Na2SnGeBr6 (space group R3) by GGA-PBEsol => volume 30.7 Å³/atom
In3GaP2Sb2 (space group C2/m), on the lattice of In3GaAs2Sb2 by r²SCAN => average nearest-neighbor distance 2.765 Å, average nearest-neighbor distance at the 6-coordinate P site 2.788 Å
SrMg3SnN4 (space group Cm), +2.25% biaxial strain in the (001) plane by evGW@r2SCAN => calculated band gap 2.45 eV
Mg3TiPd4 (space group P4/mmm) by TPSS (remark: doubtful) => density of states N(E) averaged over approximately E_F ± 0.2 eV 0.592 states/eV per atom